When neutral Nb on the Bi site in Ba2BiNbO6 in I4/m, No. 87 (40-atom supercell, elemental reference states) is calculated with HSE06 (remark: doubtful: it includes the strain energy of another functional's geometry), the formation enthalpy is -2.66 eV.
We ran PET-OMat-S (machine-learned potential) on P replacing S (4-fold site) in V3S4 (trivanadium tetrasulfide) in P6_3/m, No. 176 (substitution level 1/16) and found that its ΔE_sub is 1.02 eV.
When Pd replacing Ag (next to 9 Ag and 3 Au) in AuAg5 in P-62m, No. 189 (substitution level 1/30) is calculated with SOGGA (remark: doubtful: it includes the strain energy of another functional's geometry), the ΔE_sub is -0.25 eV.
When a neutral Pd vacancy (site 1 of 2) in TiFePd4 in Cmmm, No. 65 (36-atom supercell, elemental reference states) is calculated with PBEsol, the formation enthalpy is 2.06 eV.
We ran PBEsol on the (001) facet of pseudobrookite Sc2TiO5 (film 10.0 angstroms in thickness) and found that its ionisation energy is 7.40 eV.
We ran r2SCAN on Br replacing Cl in a sheet of ScOCl (scandium oxide chloride) (substitution level 1/8) and found that its CBM depth below vacuum is 3.89 eV.
When AgInSeO5 in C2/c, No. 15 is calculated with vdW-DF3-opt1, the theoretical largest energy gap near the Fermi level is 0.557 eV and the theoretical energy gap between occupied and unoccupied states is 0.557 eV.
We ran PBEsol on a neutral N vacancy (site 2 of 7) in In8N7As in Pm, No. 6 (32-atom supercell, elemental reference states) and found that its formation enthalpy is 1.58 eV.
When a neutral W vacancy in B2 WMo (32-site supercell, μ_Mo at the Mo-rich limit) is calculated with r2SCAN, the formation enthalpy is 3.38 eV.
When a 2D slab of In2Po5 in C2/m, No. 12 (2 ML) is calculated with HSE12, the ionisation energy is 5.08 eV.
When L12 NbIr3 is calculated with HSE06, the electronic density of states near the Fermi level (within about 0.4 eV) is 0.259 states/eV per atom.
When MoGeO4 in I4_1md, No. 109 is calculated with PBEsol (remark: without LO-TO splitting), the maximum zone-center phonon frequency (no LO-TO splitting) is 708 cm^-1.
When a neutral Sb-on-In antisite (next to 1 As and 3 Sb) in In2Al4AsSb5 in P1 (24-atom cell, from the pure elements) is calculated with TM (remark: doubtful: it includes the strain energy of another functional's geometry), the formation enthalpy is 1.25 eV.
We ran HSEsol on Pt replacing Sn in CoSn2 (cobalt distannide) in I4/mcm, No. 140 (substitution level 1/16) and found that its electronic density of states near the Fermi level (within about 0.4 eV) is 0.366 states/eV per atom.
We ran r2SCAN on Nb replacing Ca in CaCu2O3 in Pmmn, No. 59 (substitution level 1/8) and found that its lattice parameter a is 4.281 Å, its b is 9.743 Å, its unit-cell parameter c is 3.502 Å, its ⟨d⟩ from the doped site to its 6 NNs is 2.024 Å and its relative variation of the volume per atom is 0.129 %.
When the (110) facet of Sc5Ru4Rh in P4/mmm, No. 123 (film 4.5 angstroms in thickness) is calculated with optB88-vdW, the electronic density of states near the Fermi level (within about 0.2 eV) is 0.790 states/eV per atom.